First-principles data

HSE06 ΔSCF on r2SCAN geometries run on AlAs, pair made of H in an interstitial position and a Te dopant on an As site, charge 0, atom: Te with 4 Al at 2.66 to 3.13 Å, part of the defect (remark: such values missed their lab check, which had only other elements; one k-point can split like atoms by about 0.3 eV) finished: core-level Te 3d binding-energy shift (relative to Te on As's site at charge +1) = -0.72 eV
r2SCAN + transition-state theory run on amorphous Ga₂O₃ with an O vacancy, mean value over the sites (remark: a learned potential made the glass; not checked against measurements) finished: log10 of the lowest-barrier hop's rate per second (charge +2, the vacancy moves, at 100 °C) = 4.6, log10 of the lowest-barrier hop's rate per second (charge +2, the vacancy moves, at 250 °C) = 7.0, log10 of the lowest-barrier hop's rate per second (charge +2, the vacancy moves, at 400 °C) = 8.2
r²SCAN run on amorphous ternary oxide containing indium and gallium in a mole ratio of 1 to 1, O atom (bonded to 3 In and 1 Ga; to 2 In and 1 Ga without the defect; 3.79 Å from the defect) at an O vacancy (charge 0; the missing O was bonded to 3 In and 1 Ga; nearest metals In at 1.6 Å, In at 2.0 Å, Ga at 2.4 Å, In at 2.4 Å and In at 3.7 Å) (remark: not checked against measurements; a learned potential made the glass; with the core hole its sign may differ) finished: initial-state O 1s binding-energy shift (relative to its element's mean in the defect-free film) = 0.25 eV, initial-state O 1s binding-energy shift (relative to the same atom without the defect) = 0.28 eV
LDA on r2SCAN+rVV10 geometries run on 180° DW on (010) in o-ZrO₂ (Pca21), local Pbca wall (tetragonal reversed, polar layers in register), a/b strain 0%/+3% (remark: not checked against measurements) finished: wall energy = -2.4 mJ/m²
HSE run on SiO2 on Si0.75Ge0.25(110) strained to Si, Si atom (bonded to 3 O at 1.58 to 1.62 Å and 1 Cl at 2.00 Å; bonded to the added Cl; 4.2 Å into the amorphous SiO2 from the interface) at a Si dangling bond (backed by three O) with added Cl (charge 0; 4.6 Å into the amorphous SiO2 from the interface) in a stack (remark: one small model of the interface) finished: intrinsic-atomic-orbital (IAO) charge of Si (ground state) = 1.68 e
RPBE//rev-vdW-DF2 run on reaction Rh(EtCp)(chd)* + O* → Rh(cyclo[CH2CHCHCHCHCH])(EtCp)* + OH* on Rh(100), chd: 1,3-cyclohexadiene (remark: this method puts whole depositions too far uphill; an adsorbate's ring lies on the surface, and has nearly left its metal) finished: reaction energy (each species adsorbed separately) = -2.17 eV
r2SCAN+rVV10 run on a-SiO₂ with 4.1 F atoms/nm², etch step (*O)SiF3 + HF(g) + H2O(g) → *OH + H2O(g) + SiF4(g) (HF breaking the last Si-O back bond, with H2O as the proton's relay; once the site has reacted with 2 HF), scission of the 1.60 Å bond at the Si with starting bonds Si-F 1.56, 1.57, 1.57 Å and Si-O 1.60 Å, in-plane cell area 1.45 nm² (remark: not checked against measurements; one patch of a glass that a learned potential made; one site of one small amorphous model; the surface is metastable, as it has a lower form) finished: co-adsorption energy of both molecules before reaction (negative if bound) = -1.21 eV, reaction energy (from the separated reactants to the separated products) = 0.00 eV, reaction energy (from the separated reactants to the adsorbed products, before desorption) = -1.04 eV, desorption energy of both gaseous products = 1.05 eV
r2SCAN+rVV10//rev-vdW-DF2 run on the reaction Ru(CH3)Cp(CO)2* → Ru(cyclo[CCHCHCHCH])(CH3)(CO)2* + H* on Ru(0001) precovered with 10.1 O per nm², 1.59 nm² cell (remark: the same calculation in rev-vdW-DF2 missed its lab check on clean surfaces' barriers) finished: activation barrier from the adsorbed reactant = 1.67 eV